Simulation summary

The (100) surface of Tl3SbS4 (I-43m) was studied in r²SCAN+rVV10, where its semi-local DFT ionization potential (IP) equals 5.70 eV and its semi-local DFT electron affinity (EA) equals 4.32 eV.
Within r2SCAN, the (0001) surface of ThZnPN (R-3m) is found to have a semi-local DFT ionization potential (IP) of 4.87 eV and a semi-local DFT electron affinity (EA) of 3.53 eV.
The (010) surface of Cd2GeO4 (Pna21) was studied in r²SCAN+rVV10, where its semi-local DFT ionization potential (IP) equals 7.76 eV and its semi-local DFT electron affinity (EA) equals 6.35 eV.
The (001) surface of CaPbHg3Cl12 (C2) was studied in r²SCAN+rVV10, where its semi-local DFT ionization potential (IP) equals 7.89 eV and its semi-local DFT electron affinity (EA) equals 6.18 eV.
Within r²SCAN+rVV10, the (001) surface of BeGa2As2I2 (P-421m) is found to have a semi-local DFT ionization potential (IP) of 5.36 eV and a semi-local DFT electron affinity (EA) of 3.42 eV.
The (100) surface of SrCdSnS4 (I-4) was studied in r²SCAN+rVV10, where its semi-local DFT ionization potential (IP) equals 6.53 eV and its semi-local DFT electron affinity (EA) equals 4.50 eV.
The (100) surface of AgGaSnS4 (I-4) was studied in r²SCAN+rVV10, where its semi-local DFT ionization potential (IP) equals 6.97 eV and its semi-local DFT electron affinity (EA) equals 5.18 eV.
Within r²SCAN+rVV10, the (001) surface of ZnNiF6 (P21/c) is found to have a semi-local DFT ionization potential (IP) of 10.14 eV and a semi-local DFT electron affinity (EA) of 8.33 eV.
The (100) surface of TlAlS2 (C2/c) was studied in r2SCAN, where its semi-local DFT ionization potential (IP) equals 6.34 eV and its semi-local DFT electron affinity (EA) equals 3.84 eV.
Within r²SCAN+rVV10, the (010) surface of InAsO4 (P2/c) is found to have a semi-local DFT ionization potential (IP) of 8.87 eV and a semi-local DFT electron affinity (EA) of 6.84 eV.
The (100) surface of WSI (F-43m) was studied in r²SCAN+rVV10, where its semi-local DFT ionization potential (IP) equals 4.89 eV and its semi-local DFT electron affinity (EA) equals 3.33 eV.
The (11-20) surface of TlScSe2 (R-3m) was studied in r²SCAN+rVV10, where its semi-local DFT ionization potential (IP) equals 4.13 eV and its semi-local DFT electron affinity (EA) equals 3.47 eV.